## ReOs3B4 (space group P-6m2)
r²SCAN results
density: 16.01 g/cm³
energy above competing phases: 33 meV/atom
cohesive energy: 7.29 eV/atom
states at Fermi level: 0.33 per eV per atom